| Compound | Symmetry | Case | Functional | Remark | Formation energy [eV] |
|---|---|---|---|---|---|
| ordered TaWS₂.₅Se₁.₅ | Cm | neutral point defect V_Se (site 3 of 3), 24-atom simulation cell, with respect to the elemental phases | LAK | doubtful: it includes the strain energy of another functional's geometry | 1.8 |
| SrRuBi2 | C2/m | neutral Ru vacancy, 32-atom cell, from the pure elements | AM05 | doubtful | -0.5 |
| ordered In₀.₅Ga₀.₅N | P3m1 | neutral point defect Oᵢ, 36-atom simulation cell, with respect to the elemental phases | PBE | doubtful: it includes the strain energy of another functional's geometry | 0.8 |
| NbP | I41md | neutral H interstitial, 36-atom cell, P-rich | MS2 | doubtful: it includes the strain energy of another functional's geometry | -0.3 |
| Ga₂In₄P₃As₃ | P1 | neutral point defect V_In (site 1 of 4), 24-atom simulation cell, with respect to the elemental phases | PBEsol | doubtful | 3.4 |
| PtSe₂ (platinum diselenide) | - | neutral point defect Pt_Se in a sheet, Se-rich environment, 36 atoms per supercell | PBEsol | - | 3.4 |
| In₆AsSb₅ | P4̄m2 | neutral point defect As_Sb (site 1 of 3), 24-atom simulation cell, with respect to the elemental phases | MACE-MPA-0 (machine-learned potential) | - | -0.2 |
| YLaP₂O₈ | I4̄m2 | neutral point defect V_O (site 1 of 2), 36-atom simulation cell, with respect to the elemental phases | PBEsol | - | 5.0 |
| PbSi₃O₈ | C2 | neutral point defect Fᵢ, 24-atom simulation cell, with respect to the elemental phases | SevenNet-0 (machine-learned potential) | - | -0.5 |
| CdAs₂ (cadmium diarsenide) | I4₁22 | neutral point defect Cdᵢ, As-rich environment, 24 atoms per supercell | vdW-DF-cx | doubtful: it includes the strain energy of another functional's geometry | 0.9 |
| CSi3 | Fmm2 | neutral Si vacancy (next to 1 C), 32-atom cell, C-rich | PET-MAD-S 1.6 (machine-learned potential) | - | 0.7 |
| C15 Cr₂Nb | - | neutral point defect V_Cr, Cr-rich environment, 24 atoms per supercell | PBE | - | 2.6 |
| ordered SnSSe₀.₅Te₀.₅ | P3m1 | neutral point defect V_Te, 24-atom simulation cell, with respect to the elemental phases | PET-OMAD-S (machine-learned potential) | doubtful: it includes the strain energy of another functional's geometry | 0.4 |
| Ge3Si3N8 | R-3m | neutral Si-on-Ge antisite, 28-atom cell, from the pure elements | LAK | doubtful: it includes the strain energy of another functional's geometry | -2.4 |
| TiHfCN | R3m | neutral C vacancy, 28-atom cell, from the pure elements | MACE-MPA-0 (machine-learned potential) | - | 1.6 |
| SnSi₃CGe₃ | R3m | neutral point defect V_Ge (site 1 of 3), 32-atom simulation cell, with respect to the elemental phases | PBE | - | 2.7 |
| titanium molybdenum nitride TiMoN | P31m | neutral point defect V_N (site 1 of 2), 27-atom simulation cell, with respect to the elemental phases | PET-MAD-S 1.6 (machine-learned potential) | - | 3.4 |
| IrO₂ (iridium oxide) | - | neutral point defect V_Ir in a sheet, O-rich environment, 36 atoms per supercell | SevenNet-l3i5 (machine-learned potential) | - | -1.1 |
| SnSSe | P3m1 | neutral point defect V_Se (site 1 of 4), 36-atom simulation cell, with respect to the elemental phases | PET-MAD-S 1.6+D3(BJ) (machine-learned potential) | - | 1.6 |
| NaCs₂AsO₄ | P2₁/m | neutral point defect V_As, 32-atom simulation cell, with respect to the elemental phases | PET-OMat-S (machine-learned potential) | - | 12.0 |
| Zr2In3Al3 | P-4m2 | neutral Al-on-In antisite (next to 4 Al, 4 In and 4 Zr), 32-atom cell, from the pure elements | PBE | - | -0.4 |
| PtSnSSe₃ | P3m1 | neutral point defect Cuᵢ, 24-atom simulation cell, with respect to the elemental phases | PET-OMat-S (machine-learned potential) | doubtful: it includes the strain energy of another functional's geometry | 0.8 |
| ordered Sc₀.₅Al₀.₅N | R3̄m | neutral point defect Nᵢ, 32-atom simulation cell, with respect to the elemental phases | TPSS | doubtful: it includes the strain energy of another functional's geometry | 3.9 |
| VMoS₂Se₂ | P3m1 | neutral point defect v_Se (next to 3 Mo), 24-atom simulation cell, with respect to the elemental phases | LDA | doubtful: it includes the strain energy of another functional's geometry | 2.9 |
| ordered Hf₀.₅Zr₀.₂₅Ti₀.₂₅O₂ | I4̄ | neutral point defect Tiᵢ, 24-atom simulation cell, with respect to the elemental phases | revTPSS | doubtful: it includes the strain energy of another functional's geometry | 1.2 |
| HfNbCN | P-6m2 | neutral N vacancy, 32-atom cell, from the pure elements | r²SCAN | doubtful: it includes the strain energy of another functional's geometry | 3.0 |
| YScAlN3 | P1 | neutral Sc-on-Y antisite (site 2 of 2), 24-atom cell, from the pure elements | PBEsol | doubtful: it relaxed to a cell whose proportions differ from the given one's by over 8% | -0.7 |
| BiSbS₃ | C2 | neutral point defect Sb_Bi, 30-atom simulation cell, with respect to the elemental phases | PBEsol | - | 0.2 |
| yttrium scandium nitride YScN₂ | Pmmn | neutral point defect Oᵢ, 32-atom simulation cell, with respect to the elemental phases | MACE-MPA-0 (machine-learned potential) | - | -0.1 |
| ordered Al₁.₅Ga₀.₅O₃ | R3̄ | neutral point defect V_Ga, 40-atom simulation cell, with respect to the elemental phases | MACE-MPA-0 (machine-learned potential) | - | 8.7 |
| Ag-Al compound Ag₂Al₅ | R3̄m | neutral point defect V_Al (site 2 of 3), Ag-rich environment, 28 atoms per supercell | MACE-MPA-0 (machine-learned potential) | - | 0.7 |
| ordered Hf₀.₅Zr₀.₅O₂ | Pc | neutral point defect V_O (site 3 of 4), 24-atom simulation cell, with respect to the elemental phases | optB88-vdW | doubtful: it includes the strain energy of another functional's geometry | 6.9 |